Compound; Space group; System; Functional; Average nearest-neighbor outward relaxation at the defect site [Å]; Maximum change in position of a host atom [Å]
Ge2PdPt5Si; Cm, monoclinic; neutral Pt monovacancy (V(Pt)) (site 1 of 3), 27-atom cell; DFT-r2SCAN; 0.000; 0.199